Task: estimate the one-shot HSE06 on r2SCAN+rVV10 orbitals and geometries result for a polar o-phase (Pca21) Hf0.5Zr0.5O2 (101) film with 8 layers of metal ions and vacuum on both sides (alternating hafnium and zirconium planes, polar direction c, 1 by 2 cell of area 74 Å² in which the positive face gains 1 OH⁻ and the negative face gains 1 H⁺) (remark: not checked against measurements; sensitive to the arrangement of H; the k-mesh can miss a band edge).
Answer: IE (positive polar face) 6.24 eV, IE of the P⁻ face 6.93 eV, electron affinity of the positive polar surface 1.81 eV, electron affinity (negative polarization face) 2.50 eV and computed band gap (counting any surface states) 4.43 eV

Q: What does one-shot HSE06 on r2SCAN+rVV10 orbitals and geometries give for a free-standing (101) slab of nonpolar orthorhombic (Pbcn) ZrO2 with 12 cation layers (indexing cell: 5.0 × 5.6 × 5.2 Å, adsorbates: none) (remark: not checked against measurements; the Pbcn crystal isn't quite a minimum; the film left that phase as it relaxed, and what it became depends on the search; the k-mesh can miss a band edge)?
A: The ionisation energy (mean of both faces) is 7.38 eV, the Eea averaged over the two sides is 1.83 eV and the computed band gap (counting any surface states) is 5.55 eV.

Q: What does r2SCAN+rVV10 give for a t-HfO2 (001) slab in vacuum (P42/nmc, 2 cation layers) (hkl in the 3.6 × 3.6 × 5.2 Å cell setting, 2 H2O/25 Å² adsorbed on each face) (remark: not checked against measurements; the film left that phase as it relaxed, and what it became depends on the search; sensitive to the arrangement of H; the k-mesh can miss a band edge)?
A: The ionisation energy (mean of both faces) is 5.64 eV, the Eea averaged over the two sides is 0.74 eV and the computed band gap (counting any surface states) is 4.90 eV.